Calculated properties

We ran r2SCAN+rVV10 on an orthorhombic Ca2Ge(001)/orthorhombic Ca2Si(001) stack and found that its work of separation W_sep is 1.68 J m-2, its shortest nearest-neighbor distance across the interface is 2.97 angstrom and its interface dipole potential is 0.0533 eV.